{"formula": "SnGeSeTe", "sg": "Amm2", "xc": "GGA-PBEsol", "E_form [eV atom⁻¹]": -0.2}